DFT results

We ran PBEsol on SnCa2Te3 (No. 164) and found that its hole mass (harmonic mean over directions) is 0.309 m_e, its shear modulus (Hill average) is 24.81 GPa, its Young's modulus (Hill average) is 62.20 GPa, its elastic constant C11 is 71.87 GPa and its elastic constant C12 is 21.04 GPa.